Within LAK + Boltzmann transport with a constant relaxation time, PdPb2 in I4/mcm (r2SCAN structure) (remark: the same calculation in r2SCAN missed its lab check on Hall coefficients for a constant mean free path; a component's sign depends on the scattering that is assumed) is found to have an initial slope dρ_H/dB of the ordinary Hall resistivity for B ∥ a at 295 K (negative if electron-like) of -0.050 ×10⁻¹⁰ m³/C, a R_H (ordinary, B → 0, B ∥ c, T = 295 K, negative if electron-like) of -2.41 ×10⁻¹⁰ m³/C and an ordinary Hall effect (OHE) coefficient averaged over orientations at 295 K (weak field, negative for electrons) of -0.837 ×10⁻¹⁰ m³/C. Within HSE06 + Boltzmann transport with a constant mean free path, B2CoTa in Pnma (crystal structure from r2SCAN, cell edges b, a, c in order of increasing length) (remark: the same calculation in r2SCAN missed its lab check; a component's sign depends on the scattering that is assumed) is found to have an initial slope dρ_H/dB of the ordinary Hall resistivity for B ∥ a at 295 K (negative if electron-like) of 18.2 ×10⁻¹⁰ m³/C, an ordinary R_H at 295 K (H ∥ b, low-field limit, negative if electron-like) of 8.38 ×10⁻¹⁰ m³/C, a R_H (ordinary, B → 0, B ∥ c, T = 295 K, negative if electron-like) of 3.93 ×10⁻¹⁰ m³/C and an ordinary Hall effect (OHE) coefficient averaged over orientations at 295 K (weak field, negative for electrons) of 10.2 ×10⁻¹⁰ m³/C. Within r²SCAN+SOC + Boltzmann transport with a constant mean free path, CuGe4Hf2 in Cmcm (structure optimized with r2SCAN, axes chosen so that b > a > c) (remark: the same calculation in r2SCAN missed its lab check; a component's sign depends on the scattering that is assumed; so anisotropic that a polycrystal's value can lie far from the mean) is found to have an initial slope dρ_H/dB of the ordinary Hall resistivity for B ∥ a at 295 K (negative if electron-like) of 11.0 ×10⁻¹⁰ m³/C, an ordinary R_H at 295 K (H ∥ b, low-field limit, negative if electron-like) of 2.11 ×10⁻¹⁰ m³/C, a R_H (ordinary, B → 0, B ∥ c, T = 295 K, negative if electron-like) of 12.4 ×10⁻¹⁰ m³/C and an ordinary Hall effect (OHE) coefficient averaged over orientations at 295 K (weak field, negative for electrons) of 8.49 ×10⁻¹⁰ m³/C. Within r²SCAN + Boltzmann transport with a constant mean free path, Lu2Ni12P7 in P-6 (r2SCAN structure) (remark: this method missed its lab check; a component's sign depends on the scattering that is assumed; the bands' parts of the mean Hall coefficient nearly cancel, so unequal scattering could change even its sign; so anisotropic that a polycrystal's value can lie far from the mean) is found to have an initial slope dρ_H/dB of the ordinary Hall resistivity for B ∥ a at 295 K (negative if electron-like) of -0.508 ×10⁻¹⁰ m³/C, a R_H (ordinary, B → 0, B ∥ c, T = 295 K, negative if electron-like) of 10.1 ×10⁻¹⁰ m³/C and an ordinary Hall effect (OHE) coefficient averaged over orientations at 295 K (weak field, negative for electrons) of 3.04 ×10⁻¹⁰ m³/C. AlB2-type BaGa2 in P6/mmm was studied in r²SCAN + Boltzmann transport with electron-phonon scattering (remark: this method missed its lab check on Hall coefficients for a constant mean free path; so anisotropic that a polycrystal's value can lie far from the mean; the functionals disagree on the Hall coefficient's sign), where its initial slope dρ_H/dB of the ordinary Hall resistivity for B ∥ a at 295 K (negative if electron-like) equals -15.3 ×10⁻¹⁰ m³/C, its R_H (ordinary, B → 0, B ∥ c, T = 295 K, negative if electron-like) equals 22.7 ×10⁻¹⁰ m³/C, its ordinary Hall effect (OHE) coefficient averaged over orientations at 295 K (weak field, negative for electrons) equals -2.61 ×10⁻¹⁰ m³/C and its Hall mobility μ_H limited by electron-phonon scattering (T = 295 K, from orientationally averaged quantities) equals 3.1 cm²/(V s). CHf2In MAX phase (cell and coordinates from the r²SCAN meta-GGA) was studied in r²SCAN+SOC + Boltzmann transport with a constant relaxation time (remark: the same calculation in r2SCAN missed its lab check on Hall coefficients for a constant mean free path; the mean Hall coefficient's sign depends on the scattering that is assumed; so anisotropic that a polycrystal's value can lie far from the mean), where its initial slope dρ_H/dB of the ordinary Hall resistivity for B ∥ a at 295 K (negative if electron-like) equals -2.84 ×10⁻¹⁰ m³/C, its R_H (ordinary, B → 0, B ∥ c, T = 295 K, negative if electron-like) equals 1.85 ×10⁻¹⁰ m³/C and its ordinary Hall effect (OHE) coefficient averaged over orientations at 295 K (weak field, negative for electrons) equals -1.28 ×10⁻¹⁰ m³/C. Within r²SCAN + Boltzmann transport with a constant relaxation time, LaPdGa6 in P4/mmm (r2SCAN structure) (remark: this method missed its lab check on Hall coefficients for a constant mean free path; so anisotropic that a polycrystal's value can lie far from the mean) is found to have an initial slope dρ_H/dB of the ordinary Hall resistivity for B ∥ a at 295 K (negative if electron-like) of 4.66 ×10⁻¹⁰ m³/C, a R_H (ordinary, B → 0, B ∥ c, T = 295 K, negative if electron-like) of 2.14 ×10⁻¹⁰ m³/C and an ordinary Hall effect (OHE) coefficient averaged over orientations at 295 K (weak field, negative for electrons) of 3.82 ×10⁻¹⁰ m³/C. Li7Pb2 in P-3m1 (cell and coordinates from the r²SCAN meta-GGA) was studied in HSE06 + Boltzmann transport with a constant relaxation time (remark: the same calculation in r2SCAN missed its lab check on Hall coefficients for a constant mean free path; so anisotropic that a polycrystal's value can lie far from the mean), where its initial slope dρ_H/dB of the ordinary Hall resistivity for B ∥ a at 295 K (negative if electron-like) equals 8.27 ×10⁻¹⁰ m³/C, its R_H (ordinary, B → 0, B ∥ c, T = 295 K, negative if electron-like) equals 9.59 ×10⁻¹⁰ m³/C and its ordinary Hall effect (OHE) coefficient averaged over orientations at 295 K (weak field, negative for electrons) equals 8.71 ×10⁻¹⁰ m³/C. Within HSE06 + Boltzmann transport with a constant relaxation time, BIr3Sc in Pm-3m (cell and coordinates from the r²SCAN meta-GGA) (remark: the same calculation in r2SCAN missed its lab check on Hall coefficients for a constant mean free path) is found to have a weak-field ordinary Hall coefficient at 295 K of -1.01 ×10⁻¹⁰ m³/C. Within PBEsol + Boltzmann transport with a constant mean free path, Sr3In11 in Immm (r2SCAN structure, axes a < b < c) (remark: the same calculation in r2SCAN missed its lab check; a component's sign depends on the scattering that is assumed) is found to have an initial slope dρ_H/dB of the ordinary Hall resistivity for B ∥ a at 295 K (negative if electron-like) of 2.71 ×10⁻¹⁰ m³/C, an ordinary R_H at 295 K (H ∥ b, low-field limit, negative if electron-like) of 4.21 ×10⁻¹⁰ m³/C, a R_H (ordinary, B → 0, B ∥ c, T = 295 K, negative if electron-like) of -1.63 ×10⁻¹⁰ m³/C and an ordinary Hall effect (OHE) coefficient averaged over orientations at 295 K (weak field, negative for electrons) of 1.76 ×10⁻¹⁰ m³/C. YRh3 in P63/mmc (r2SCAN structure) was studied in r²SCAN + Boltzmann transport with a constant mean free path (remark: this method missed its lab check; the bands' parts of the mean Hall coefficient nearly cancel, so unequal scattering could change even its sign), where its initial slope dρ_H/dB of the ordinary Hall resistivity for B ∥ a at 295 K (negative if electron-like) equals -1.45 ×10⁻¹⁰ m³/C, its R_H (ordinary, B → 0, B ∥ c, T = 295 K, negative if electron-like) equals 2.57 ×10⁻¹⁰ m³/C and its ordinary Hall effect (OHE) coefficient averaged over orientations at 295 K (weak field, negative for electrons) equals -0.114 ×10⁻¹⁰ m³/C. Within PBEsol + Boltzmann transport with a constant mean free path, SbZr2 in I4/mmm (cell and coordinates from the r²SCAN meta-GGA) (remark: the same calculation in r2SCAN missed its lab check; so anisotropic that a polycrystal's value can lie far from the mean) is found to have an initial slope dρ_H/dB of the ordinary Hall resistivity for B ∥ a at 295 K (negative if electron-like) of 3.86 ×10⁻¹⁰ m³/C, a R_H (ordinary, B → 0, B ∥ c, T = 295 K, negative if electron-like) of 0.207 ×10⁻¹⁰ m³/C and an ordinary Hall effect (OHE) coefficient averaged over orientations at 295 K (weak field, negative for electrons) of 2.64 ×10⁻¹⁰ m³/C. rock-salt AsY (cell and coordinates from the r²SCAN meta-GGA) was studied in r²SCAN+SOC + Boltzmann transport with a constant mean free path (remark: the same calculation in r2SCAN missed its lab check; the mean Hall coefficient's sign depends on the scattering that is assumed), where its weak-field ordinary Hall coefficient at 295 K equals -24.2 ×10⁻¹⁰ m³/C. La3Pt4 in R-3 (cell and coordinates from the r²SCAN meta-GGA) was studied in LAK + Boltzmann transport with a constant relaxation time (remark: the same calculation in r2SCAN missed its lab check on Hall coefficients for a constant mean free path; the mean Hall coefficient's sign depends on the scattering that is assumed), where its initial slope dρ_H/dB of the ordinary Hall resistivity for B ∥ a at 295 K (negative if electron-like) equals 1.91 ×10⁻¹⁰ m³/C, its R_H (ordinary, B → 0, B ∥ c, T = 295 K, negative if electron-like) equals 12.3 ×10⁻¹⁰ m³/C and its ordinary Hall effect (OHE) coefficient averaged over orientations at 295 K (weak field, negative for electrons) equals 5.39 ×10⁻¹⁰ m³/C. Within LAK + Boltzmann transport with a constant relaxation time, SrCu2Ge2 in I4/mmm (r2SCAN structure) (remark: the same calculation in r2SCAN missed its lab check on Hall coefficients for a constant mean free path) is found to have an initial slope dρ_H/dB of the ordinary Hall resistivity for B ∥ a at 295 K (negative if electron-like) of 1.35 ×10⁻¹⁰ m³/C, a R_H (ordinary, B → 0, B ∥ c, T = 295 K, negative if electron-like) of -0.296 ×10⁻¹⁰ m³/C and an ordinary Hall effect (OHE) coefficient averaged over orientations at 295 K (weak field, negative for electrons) of 0.804 ×10⁻¹⁰ m³/C. Nb5Ga4 in P63/mcm (r2SCAN structure) was studied in r²SCAN + Boltzmann transport with a constant mean free path (remark: this method missed its lab check; the mean Hall coefficient's sign depends on the scattering that is assumed; the bands' parts of the mean Hall coefficient nearly cancel, so unequal scattering could change even its sign), where its initial slope dρ_H/dB of the ordinary Hall resistivity for B ∥ a at 295 K (negative if electron-like) equals 5.32 ×10⁻¹⁰ m³/C, its R_H (ordinary, B → 0, B ∥ c, T = 295 K, negative if electron-like) equals -7.89 ×10⁻¹⁰ m³/C and its ordinary Hall effect (OHE) coefficient averaged over orientations at 295 K (weak field, negative for electrons) equals 0.916 ×10⁻¹⁰ m³/C. Within LAK + Boltzmann transport with a constant relaxation time, NbCoSi in Pnma (r2SCAN structure, axes b < a < c) (remark: the same calculation in r2SCAN missed its lab check on Hall coefficients for a constant mean free path; the mean Hall coefficient's sign depends on the scattering that is assumed) is found to have an initial slope dρ_H/dB of the ordinary Hall resistivity for B ∥ a at 295 K (negative if electron-like) of -17.2 ×10⁻¹⁰ m³/C, an ordinary R_H at 295 K (H ∥ b, low-field limit, negative if electron-like) of 1.35 ×10⁻¹⁰ m³/C, a R_H (ordinary, B → 0, B ∥ c, T = 295 K, negative if electron-like) of 1.42 ×10⁻¹⁰ m³/C and an ordinary Hall effect (OHE) coefficient averaged over orientations at 295 K (weak field, negative for electrons) of -4.82 ×10⁻¹⁰ m³/C. Within LAK + Boltzmann transport with a constant mean free path, C15 LuRh2 in Fd-3m (cell and coordinates from the r²SCAN meta-GGA) (remark: the same calculation in r2SCAN missed its lab check) is found to have a weak-field ordinary Hall coefficient at 295 K of 1.56 ×10⁻¹⁰ m³/C. Within LAK + Boltzmann transport with a constant mean free path, full-Heusler GaNi2Zr (cell and coordinates from the r²SCAN meta-GGA) (remark: the same calculation in r2SCAN missed its lab check; the lattice has imaginary phonons at 295 K in one or more functionals; the mean Hall coefficient's sign depends on the scattering that is assumed) is found to have a weak-field ordinary Hall coefficient at 295 K of -0.201 ×10⁻¹⁰ m³/C. Within r²SCAN + Boltzmann transport with a constant relaxation time, InPtSr in Pnma (crystal structure from r2SCAN, cell edges b, a, c in order of increasing length) (remark: this method missed its lab check on Hall coefficients for a constant mean free path; so anisotropic that a polycrystal's value can lie far from the mean) is found to have an initial slope dρ_H/dB of the ordinary Hall resistivity for B ∥ a at 295 K (negative if electron-like) of 5.83 ×10⁻¹⁰ m³/C, an ordinary R_H at 295 K (H ∥ b, low-field limit, negative if electron-like) of -0.870 ×10⁻¹⁰ m³/C, a R_H (ordinary, B → 0, B ∥ c, T = 295 K, negative if electron-like) of 2.75 ×10⁻¹⁰ m³/C and an ordinary Hall effect (OHE) coefficient averaged over orientations at 295 K (weak field, negative for electrons) of 2.57 ×10⁻¹⁰ m³/C. B2 OsTi (cell and coordinates from the r²SCAN meta-GGA) was studied in LAK + Boltzmann transport with a constant mean free path (remark: the same calculation in r2SCAN missed its lab check), where its weak-field ordinary Hall coefficient at 295 K equals 4.70 ×10⁻¹⁰ m³/C. ZrNiH in Cmcm (r2SCAN structure, axes a < c < b) was studied in r²SCAN + Boltzmann transport with a constant relaxation time (remark: this method missed its lab check on Hall coefficients for a constant mean free path; so anisotropic that a polycrystal's value can lie far from the mean), where its initial slope dρ_H/dB of the ordinary Hall resistivity for B ∥ a at 295 K (negative if electron-like) equals -0.411 ×10⁻¹⁰ m³/C, its ordinary R_H at 295 K (H ∥ b, low-field limit, negative if electron-like) equals 0.454 ×10⁻¹⁰ m³/C, its R_H (ordinary, B → 0, B ∥ c, T = 295 K, negative if electron-like) equals 2.37 ×10⁻¹⁰ m³/C and its ordinary Hall effect (OHE) coefficient averaged over orientations at 295 K (weak field, negative for electrons) equals 0.806 ×10⁻¹⁰ m³/C. Al2LuNi in Cmcm (r2SCAN-relaxed structure, a < c < b) was studied in LAK + Boltzmann transport with a constant relaxation time (remark: the same calculation in r2SCAN missed its lab check on Hall coefficients for a constant mean free path; a component's sign depends on the scattering that is assumed; so anisotropic that a polycrystal's value can lie far from the mean), where its initial slope dρ_H/dB of the ordinary Hall resistivity for B ∥ a at 295 K (negative if electron-like) equals 0.028 ×10⁻¹⁰ m³/C, its ordinary R_H at 295 K (H ∥ b, low-field limit, negative if electron-like) equals 2.25 ×10⁻¹⁰ m³/C, its R_H (ordinary, B → 0, B ∥ c, T = 295 K, negative if electron-like) equals 3.01 ×10⁻¹⁰ m³/C and its ordinary Hall effect (OHE) coefficient averaged over orientations at 295 K (weak field, negative for electrons) equals 1.76 ×10⁻¹⁰ m³/C. Within HSE06 + Boltzmann transport with a constant mean free path, monoclinic CoGe (r2SCAN-optimized geometry with lattice parameters b < c < a) (remark: the same calculation in r2SCAN missed its lab check; so anisotropic that a polycrystal's value can lie far from the mean) is found to have an ordinary Hall effect (OHE) coefficient averaged over orientations at 295 K (weak field, negative for electrons) of 0.270 ×10⁻¹⁰ m³/C. Within r²SCAN + Boltzmann transport with a constant relaxation time, beta-BMo in Cmcm (structure optimized with r2SCAN, axes chosen so that b > a > c) (remark: this method missed its lab check on Hall coefficients for a constant mean free path) is found to have an initial slope dρ_H/dB of the ordinary Hall resistivity for B ∥ a at 295 K (negative if electron-like) of -0.845 ×10⁻¹⁰ m³/C, an ordinary R_H at 295 K (H ∥ b, low-field limit, negative if electron-like) of -0.874 ×10⁻¹⁰ m³/C, a R_H (ordinary, B → 0, B ∥ c, T = 295 K, negative if electron-like) of -1.94 ×10⁻¹⁰ m³/C and an ordinary Hall effect (OHE) coefficient averaged over orientations at 295 K (weak field, negative for electrons) of -1.22 ×10⁻¹⁰ m³/C. CoGe2Y in Cmcm (structure optimized with r2SCAN, axes chosen so that b > a > c) was studied in PBEsol + Boltzmann transport with a constant relaxation time (remark: the same calculation in r2SCAN missed its lab check on Hall coefficients for a constant mean free path; so anisotropic that a polycrystal's value can lie far from the mean), where its initial slope dρ_H/dB of the ordinary Hall resistivity for B ∥ a at 295 K (negative if electron-like) equals 2.88 ×10⁻¹⁰ m³/C, its ordinary R_H at 295 K (H ∥ b, low-field limit, negative if electron-like) equals 0.579 ×10⁻¹⁰ m³/C, its R_H (ordinary, B → 0, B ∥ c, T = 295 K, negative if electron-like) equals 1.38 ×10⁻¹⁰ m³/C and its ordinary Hall effect (OHE) coefficient averaged over orientations at 295 K (weak field, negative for electrons) equals 1.61 ×10⁻¹⁰ m³/C. Within LAK + Boltzmann transport with a constant relaxation time, KRh2As2 in I4/mmm (r2SCAN structure) (remark: the same calculation in r2SCAN missed its lab check on Hall coefficients for a constant mean free path; so anisotropic that a polycrystal's value can lie far from the mean) is found to have an initial slope dρ_H/dB of the ordinary Hall resistivity for B ∥ a at 295 K (negative if electron-like) of -1.71 ×10⁻¹⁰ m³/C, a R_H (ordinary, B → 0, B ∥ c, T = 295 K, negative if electron-like) of -5.79 ×10⁻¹⁰ m³/C and an ordinary Hall effect (OHE) coefficient averaged over orientations at 295 K (weak field, negative for electrons) of -3.07 ×10⁻¹⁰ m³/C. Within r²SCAN + Boltzmann transport with a constant relaxation time, Bi2Ni in C2/m (r2SCAN-optimized geometry with lattice parameters b < c < a) (remark: this method missed its lab check on Hall coefficients for a constant mean free path; the mean Hall coefficient's sign depends on the scattering that is assumed) is found to have an ordinary Hall effect (OHE) coefficient averaged over orientations at 295 K (weak field, negative for electrons) of 0.083 ×10⁻¹⁰ m³/C. Within LAK + Boltzmann transport with a constant mean free path, Al12W in Im-3 (cell and coordinates from the r²SCAN meta-GGA) (remark: the same calculation in r2SCAN missed its lab check) is found to have a weak-field ordinary Hall coefficient at 295 K of -5.68 ×10⁻¹⁰ m³/C. Li4La3Ge4 in Immm (r2SCAN structure, axes a < b < c) was studied in r²SCAN+SOC + Boltzmann transport with a constant mean free path (remark: the same calculation in r2SCAN missed its lab check; so anisotropic that a polycrystal's value can lie far from the mean), where its initial slope dρ_H/dB of the ordinary Hall resistivity for B ∥ a at 295 K (negative if electron-like) equals -5.88 ×10⁻¹⁰ m³/C, its ordinary R_H at 295 K (H ∥ b, low-field limit, negative if electron-like) equals 14.1 ×10⁻¹⁰ m³/C, its R_H (ordinary, B → 0, B ∥ c, T = 295 K, negative if electron-like) equals 15.3 ×10⁻¹⁰ m³/C and its ordinary Hall effect (OHE) coefficient averaged over orientations at 295 K (weak field, negative for electrons) equals 7.86 ×10⁻¹⁰ m³/C. Within PBEsol + Boltzmann transport with a constant relaxation time, GaHf2Sb3 in P-4m2 (cell and coordinates from the r²SCAN meta-GGA) (remark: the same calculation in r2SCAN missed its lab check on Hall coefficients for a constant mean free path; the mean Hall coefficient's sign depends on the scattering that is assumed; so anisotropic that a polycrystal's value can lie far from the mean) is found to have an initial slope dρ_H/dB of the ordinary Hall resistivity for B ∥ a at 295 K (negative if electron-like) of -3.67 ×10⁻¹⁰ m³/C, a R_H (ordinary, B → 0, B ∥ c, T = 295 K, negative if electron-like) of -0.776 ×10⁻¹⁰ m³/C and an ordinary Hall effect (OHE) coefficient averaged over orientations at 295 K (weak field, negative for electrons) of -2.70 ×10⁻¹⁰ m³/C. Within r²SCAN+SOC + Boltzmann transport with a constant relaxation time, As3W2 in C2/m (r2SCAN-optimized geometry with lattice parameters b < c < a) (remark: the same calculation in r2SCAN missed its lab check on Hall coefficients for a constant mean free path; a component's sign depends on the scattering that is assumed) is found to have an ordinary Hall effect (OHE) coefficient averaged over orientations at 295 K (weak field, negative for electrons) of 3.07 ×10⁻¹⁰ m³/C.